DFT results

Formula	Space group	System	Theory	Remark	Result
orthorhombic In$_2$SnGeGa$_2$Te$_6$	Amm2	-	r2SCAN	-	V/N 28.8 Å³/atom
Y2Cu3Si	Fmmm	neutral Si vacancy, 36-atom cell, from the pure elements	PET-MAD-S 1.6 (machine-learned potential)	-	formation enthalpy 2.25 eV
monoclinic gallium(III) sulfide	-	substitutional Sb impurity at the Ga site (Sb$_\text{Ga}$) (site 1 of 2), 1/24 substitution	r2SCAN+rVV10	doubtful: it includes the strain energy of another functional's geometry	substitutional energy 2.48 eV
hexagonal AlTi$_4$C$_2$S	P$\bar{6}$m2	(11$\bar{2}$0) surface, slab thickness = 6.2 Å	PBEsol	-	surface energy γ 2.56 J/m^2